According to GGA-PBEsol, Cr at the coincidence interface of Mo(110) with Si-terminated 3C-SiC(111) (one solute atom per 0.84 nm², matched at 6:5 surface cells, rotated by 19.5°, SiC strained by 2.3% and 0.2%) (remark: the same calculation in r2SCAN missed its lab check; an idealized interface, with no sites tried inside the SiC; includes a transfer of charge that parted faces wouldn't have) has a Rice-Wang ΔW_sep per solute, solute retained on the cleaved SiC surface (< 0 embrittling) of 0.03 eV.
According to RPBE, Co at the coincidence interface between Rh(111) and bcc Ta(110) (A = 0.75 nm² per solute, coincidence lattice of 6:5 surface meshes, azimuthal rotation 19.5°, Ta strained by -0.4% and -2.4%) (remark: the same calculation in r2SCAN missed its lab check; an idealized interface, with no sites tried inside the Ta; the conductor would break within itself first) has a change in ideal work of separation per segregant atom, Rice-Wang thermodynamic model, segregant on the Ta fracture surface (negative if embrittling) of -0.09 eV.
At the RPBE level, Zr at the Rh(111)/α-Al2O3(0001) coincidence interface with Al-terminated α-Al2O3 (one solute atom per 0.75 nm², with Al2O3 strained -2.2% and -2.2% to fit a 3:1 surface-cell match at 30° rotation) (remark: the same calculation in r2SCAN missed its lab check; an idealized interface, with no sites tried inside the Al2O3; the cell's two interfaces act on each other across the thin layer; a lower structure may exist; a lower, rearranged form isn't counted) shows a change in ideal work of separation per segregant atom, Rice-Wang thermodynamic model, segregant on the Rh fracture surface (negative if embrittling) of -0.02 eV.
At the r²SCAN level, Ti on the Si site at the tetragonal MoSi2(110)‖β-Si3N4(0001) coincidence interface (one solute atom per 0.53 nm², with Si3N4 strained 3.1% and 2.8% to fit a 3:1 surface-cell match at 29.9° rotation) (remark: this method missed its lab check; an idealized interface, with no sites tried inside the Si3N4; may not be fully relaxed; the fracture surfaces are metastable) shows a Rice-Wang ΔW_sep per solute, solute retained on the cleaved MoSi2 surface (< 0 embrittling) of 0.59 eV and a change in ideal work of separation per unit area on solute segregation, solute remaining on the MoSi2 surface of 0.18 J m-2.
At the rev-vdW-DF2 level, Ti substituting for Al at the coincidence interface of Al-terminated θ-CuAl2(001) with two sheets of graphene (one solute atom in 1.08 nm², cells matched 3:20 at the surfaces, in-plane twist 15°, graphene strains 3.5% and -0.4%) (remark: the same calculation in r2SCAN missed its lab check; an idealized interface, with no sites tried inside the graphene) shows a Rice-Wang ΔW_sep per solute, solute retained on the cleaved CuAl2 surface (< 0 embrittling) of -0.02 eV.
At the RPBE level, Au at the Σ19 (116)[1-10] symmetric tilt grain boundary in bcc Mo (one solute atom per 0.61 nm²) (remark: only its sign in r2SCAN was checked against measurements) shows a Rice-Wang change in work of separation per solute atom, solute at its most stable site on either fracture surface (negative if embrittling) of -1.30 eV.
At the r²SCAN level, an Si-site Co substitution at the coincidence interface joining tetragonal WSi2(110) to Si-terminated 3C-SiC(111) (one solute atom per 0.71 nm², with SiC strained -1.7% and -2.5% to fit a 4:9 surface-cell match at 0.2° rotation) (remark: this method missed its lab check; an idealized interface, with no sites tried inside the SiC; may not be fully relaxed; includes a transfer of charge that parted faces wouldn't have) shows a Rice-Wang ΔW_sep per solute, solute retained on the cleaved SiC surface (< 0 embrittling) of 1.26 eV and a change in ideal work of separation per unit area on solute segregation, solute remaining on the SiC surface of 0.28 J m-2.
At the RPBE level, Ru at the coincidence-lattice interface between Ir(111) and Si-terminated 3C-SiC(111) (one solute atom per 0.77 nm², with SiC strained 1.9% and 1.9% to fit a 4:3 surface-cell match at 30° rotation) (remark: the same calculation in r2SCAN missed its lab check; an idealized interface, with no sites tried inside the SiC; the conductor would break within itself first; includes a transfer of charge that parted faces wouldn't have) shows a Rice-Wang ΔW_sep per solute, solute retained on the cleaved SiC surface (< 0 embrittling) of 0.13 eV.
At the r²SCAN level, Al at the coherent interface of Rh(111) with Ru(0001) (one solute atom per 0.75 nm², matched at 1:1 surface cells, rotated by 0°, Ru strained by -0.6% and -0.6%) (remark: this method missed its lab check; an idealized interface, with no sites tried inside the Ru; the host has moments that may be an artifact; the conductor would break within itself first) shows a change in ideal work of separation per segregant atom, Rice-Wang thermodynamic model, segregant on the Ru fracture surface (negative if embrittling) of 1.29 eV and an areal change in interface separation energy caused by the solute, solute left on the Ru surface of 0.28 J m-2.
According to GGA-PBEsol, Ru substituting for W at the tetragonal WSi2(110)/Ti-terminated TiN(111) coincidence interface (one solute atom per 0.71 nm², with TiN strained 1.2% and 0.4% to fit a 4:9 surface-cell match at 0.2° rotation) (remark: the same calculation in r2SCAN missed its lab check; an idealized interface, with no sites tried inside the TiN; the conductor would break within itself first) has a Rice-Wang ΔW_sep per solute, solute retained on the cleaved TiN surface (< 0 embrittling) of 2.37 eV.
At the RPBE level, interstitial C at the coincidence interface of Pnma NiSi(010) with Ta-terminated WC-type TaN(0001) (one solute atom per 1.42 nm², with TaN strained 3.5% and -3% to fit a 5:19 surface-cell match at 7.4° rotation) (remark: the same calculation in r2SCAN missed its lab check; an idealized interface, with no sites tried inside the TaN; the conductor would break within itself first) shows a Rice-Wang ΔW_sep per solute, solute retained on the cleaved NiSi surface (< 0 embrittling) of 0.01 eV.
According to GGA-PBEsol, the Σ5 (210)[001] symmetric tilt coincidence-site-lattice boundary in CsCl-type NiAl with P occupying the Al site (area per solute atom of 0.73 nm²) (remark: not checked against measurements) has a Rice-Wang change in work of separation per solute atom, solute at its most stable site on either fracture surface (negative if embrittling) of -0.85 eV.
At the RPBE level, yttrium impurity at the CSL Σ7 (21-30)[0001] symmetric tilt boundary in close-packed hexagonal ruthenium (area per solute atom of 0.61 nm²) (remark: only its sign in r2SCAN was checked against measurements; the host has moments that may be an artifact) shows a Rice-Wang change in work of separation per solute atom, solute at its most stable site on either fracture surface (negative if embrittling) of -0.77 eV.
At the RPBE level, the Σ5 (310)[001] symmetric tilt coincidence-site-lattice boundary in CsCl-type IrAl with Mg occupying the Ir site (area per solute atom of 0.85 nm²) (remark: not checked against measurements) shows a Rice-Wang change in cleavage work per impurity atom (negative when embrittling), impurity left in place on cleavage of -1.20 eV.
At the GGA-PBEsol level, Ti-doped Σ9 (114)[1-10] symmetric tilt grain boundary in bcc W (area per solute atom of 0.85 nm²) (remark: only its sign in r2SCAN was checked against measurements) shows a Rice-Wang change in work of separation per solute atom, solute at its most stable site on either fracture surface (negative if embrittling) of -0.20 eV.
According to RPBE, substitutional S on a Ti site at the C54 TiSi2(001)/N-terminated TiN(111) coincidence interface (one solute atom in 1.38 nm², cells matched 7:19 at the surfaces, in-plane twist 4.2°, TiN strains -3.1% and -3.6%, abc setting ordered shortest to longest) (remark: the same calculation in r2SCAN missed its lab check; an idealized interface, with no sites tried inside the TiN; may depend strongly on the coverage; the host has moments that may be an artifact; the conductor would break within itself first; the fracture surfaces are metastable) has a Rice-Wang ΔW_sep per solute, solute retained on the cleaved TiSi2 surface (< 0 embrittling) of -3.60 eV.
According to RPBE, As_Si substitutional defect at the coincidence-site interface of tetragonal-phase MoSi2(110) and N-terminated WC-structured TaN(0001) (one solute atom per 0.71 nm², with TaN strained 2.8% and 2.5% to fit a 4:9 surface-cell match at 0.1° rotation) (remark: the same calculation in r2SCAN missed its lab check; an idealized interface, with no sites tried inside the TaN; the fracture surfaces are metastable) has a Rice-Wang ΔW_sep per solute, solute retained on the cleaved MoSi2 surface (< 0 embrittling) of -1.26 eV.
At the r²SCAN level, Ge in place of Al at the Σ = 5 (310) symmetric tilt grain boundary (tilt axis [001]) in θ-CuAl2 (area per solute atom of 0.91 nm²) (remark: not checked against measurements) shows a Rice-Wang change in cleavage work per impurity atom (negative when embrittling), impurity left in place on cleavage of -0.32 eV, a change in the Griffith work of interfacial separation due to the solute (solute left at the site where cleavage finds it) of -0.06 J m-2 and a solute segregation energy to the free surface of CuAl2, substitutional bulk reference, no migration to another surface site after cleavage (negative favours segregation) of -0.49 eV.
According to r²SCAN, Mo at the Rh(111)/TaN(0001) coincidence interface with N-terminated WC-type TaN (one solute atom per 1.00 nm², with TaN strained 1.5% and 1.5% to fit a 16:13 surface-cell match at 13.9° rotation) (remark: this method missed its lab check; an idealized interface, with no sites tried inside the TaN; the host has moments that may be an artifact; the fracture surfaces are metastable) has a change in ideal work of separation per segregant atom, Rice-Wang thermodynamic model, segregant on the Rh fracture surface (negative if embrittling) of 0.03 eV and an areal change in interface separation energy caused by the solute, solute left on the Rh surface of 0.00 J m-2.
According to RPBE, interstitial C at the (112)[1-10] symmetric tilt grain boundary in C11b WSi2 (one solute atom per 0.82 nm²) (remark: not checked against measurements) has a Rice-Wang change in work of separation per solute atom, solute at its most stable site on either fracture surface (negative if embrittling) of -1.30 eV.
At the RPBE level, S at the coincidence interface of Ir(111) with N-terminated WC-type TaN(0001) (one solute atom per 1.02 nm², matched at 16:13 surface cells, rotated by 13.9°, TaN strained by 2.7% and 2.7%) (remark: the same calculation in r2SCAN missed its lab check; an idealized interface, with no sites tried inside the TaN; the fracture surfaces are metastable) shows a Rice-Wang ΔW_sep per solute, solute retained on the cleaved TaN surface (< 0 embrittling) of -1.73 eV.
According to RPBE, P on the Ni site at the (111) twin boundary in MnP-type NiSi (area per solute atom of 1.14 nm²) (remark: not checked against measurements; the cut leaves faces that lie above the crystal's plain ones) has a Rice-Wang change in work of separation per solute atom, solute at its most stable site on either fracture surface (negative if embrittling) of -2.24 eV.
At the RPBE level, zirconium at the Σ3 (112)[1-10] symmetric tilt grain boundary in fcc rhodium (area per solute atom of 0.71 nm²) (remark: only its sign in r2SCAN was checked against measurements) shows a Rice-Wang change in cleavage work per impurity atom (negative when embrittling), impurity left in place on cleavage of 0.07 eV.
At the r²SCAN level, substitutional C_Si at the coincidence-site interface of C54-structure TiSi2(001) with wurtzite-structure AlN(000-1) terminated by N (one solute atom in 0.79 nm², cells matched 4:9 at the surfaces, in-plane twist 0.1°, AlN strains 2.5% and 1.9%, abc setting ordered shortest to longest) (remark: this method missed its lab check; an idealized interface, with no sites tried inside the AlN; a lower, rearranged form isn't counted; the conductor would break within itself first; the fracture surfaces are metastable) shows a Rice-Wang ΔW_sep per solute, solute retained on the cleaved TiSi2 surface (< 0 embrittling) of -0.47 eV and a change in ideal work of separation per unit area on solute segregation, solute remaining on the TiSi2 surface of -0.10 J m-2.
At the RPBE level, tin at the Σ3 (112)[1-10] symmetric tilt grain boundary in fcc iridium (area per solute atom of 0.72 nm²) (remark: only its sign in r2SCAN was checked against measurements) shows a Rice-Wang change in cleavage work per impurity atom (negative when embrittling), impurity left in place on cleavage of -2.10 eV.
According to r²SCAN, Mn substituted for Co in the [1-10]-tilt Σ9 (221) symmetric grain boundary of fluorite CoSi2 (area per solute atom of 1.27 nm²) (remark: not checked against measurements; a lower, rearranged form isn't counted; the fracture surfaces are metastable) has a Rice-Wang change in work of separation per solute atom, solute at its most stable site on either fracture surface (negative if embrittling) of -0.82 eV, an areal change in separation energy caused by the solute, for the most favorable site on either fracture surface of -0.10 J m-2 and a fracture-surface segregation energy, lowest over the sites of both surfaces, relative to substitutional solute in bulk CoSi2 (negative = attractive) of -1.41 eV.
At the GGA-PBEsol level, Pd at the Cu(111)/Al-terminated wurtzite AlN(0001) coincidence interface (one solute atom per 0.72 nm², with AlN strained -2.2% and -2.2% to fit a 13:9 surface-cell match at 13.9° rotation) (remark: the same calculation in r2SCAN missed its lab check; an idealized interface, with no sites tried inside the AlN; the conductor would break within itself first; includes a transfer of charge that parted faces wouldn't have) shows a Rice-Wang ΔW_sep per solute, solute retained on the cleaved AlN surface (< 0 embrittling) of -0.57 eV.
According to RPBE, Ti occupying Al sites at the coincidence-lattice interface of RuAl(110) against Si-terminated SiC(111) of the 3C polytype (one solute atom per 1.64 nm², with SiC strained 0.8% and -1.3% to fit a 13:20 surface-cell match at 16.1° rotation) (remark: the same calculation in r2SCAN missed its lab check; an idealized interface, with no sites tried inside the SiC) has a Rice-Wang ΔW_sep per solute, solute retained on the cleaved RuAl surface (< 0 embrittling) of 0.02 eV.
At the GGA-PBEsol level, P at the Ir(111)/β-Si3N4(0001) coincidence interface (one solute atom per 1.60 nm², with Si3N4 strained 3.2% and 3.2% to fit a 25:3 surface-cell match at 30° rotation) (remark: the same calculation in r2SCAN missed its lab check; an idealized interface, with no sites tried inside the Si3N4; the fracture surfaces are metastable; includes a transfer of charge that parted faces wouldn't have) shows a Rice-Wang ΔW_sep per solute, solute retained on the cleaved Si3N4 surface (< 0 embrittling) of 1.01 eV.
At the r²SCAN level, P substituting for Al at the coincidence interface of IrAl(110) with O-terminated α-quartz SiO2(0001) (one solute atom per 1.27 nm², matched at 10:6 surface cells, rotated by 0°, SiO2 strained by 1.4% and -0.6%) (remark: this method missed its lab check; an idealized interface, with no sites tried inside the SiO2; the partner has distorted; the host has moments that may be an artifact; the conductor would break within itself first; the fracture surfaces are metastable; the bare oxygen-rich face may have a lower form) shows a Rice-Wang ΔW_sep per solute, solute retained on the cleaved IrAl surface (< 0 embrittling) of -1.70 eV and a change in ideal work of separation per unit area on solute segregation, solute remaining on the IrAl surface of -0.21 J m-2.
At the RPBE level, Si at the Ir(111)/α-Al2O3(0001) coincidence interface with Al-terminated α-Al2O3 (one solute atom per 0.77 nm², with Al2O3 strained -1.1% and -1.1% to fit a 3:1 surface-cell match at 30° rotation) (remark: the same calculation in r2SCAN missed its lab check; an idealized interface, with no sites tried inside the Al2O3; the cell's two interfaces act on each other across the thin layer) shows a change in ideal work of separation per segregant atom, Rice-Wang thermodynamic model, segregant on the Ir fracture surface (negative if embrittling) of 0.68 eV.